B$_{2}$H$_{6}$ on amorphous InGaZnO$_{4}$ with 6.9 OH/nm², coverage 0.86 per nm², reacted: split into B2H5 (on O) and H (on Ga), 1 B-H bond opened; rev-vdW-DF2//r²SCAN+rVV10 (remark: not checked against measurements; one small patch, and a learned potential made the glass; the surface is metastable, as it has a lower form; other products may be lower); E$_{ads}$ for reactive adsorption from the gas phase (negative if exothermic) -1.41 eV